Calculated properties

Ru_5 cluster adsorbed on Ag(111), putative global minimum, unreacted with the surface
functional: RPBE
remark: the same calculation in r2SCAN+rVV10 missed its lab check; the program warned about an electronic state; its magnetic state differs between methods
cluster binding energy per atom vs. separated adatoms on the surface (positive = bound): 1.88 eV
E_(N−1) + E1 − EN (adsorbed clusters and isolated adatom): 2.31 eV
energy per atom relative to the bulk metal: 2.14 eV
mean adsorption energy per atom relative to free atoms (positive = exothermic): 3.83 eV
energy to split into supported clusters of 3 and 2 atoms: 2.99 eV

Au_6 cluster adsorbed on Ta(110), putative global minimum, unreacted with the surface
functional: r2SCAN+rVV10
remark: this method missed its lab check
cluster binding energy per atom vs. separated adatoms on the surface (positive = bound): -0.02 eV
E_(N−1) + E1 − EN (adsorbed clusters and isolated adatom): -0.03 eV
energy per atom relative to the bulk metal: -0.92 eV
mean adsorption energy per atom relative to free atoms (positive = exothermic): 4.74 eV
energy to split into supported clusters of 4 and 2 atoms: 0.03 eV
energy to split into supported clusters of 3 and 3 atoms: 0.05 eV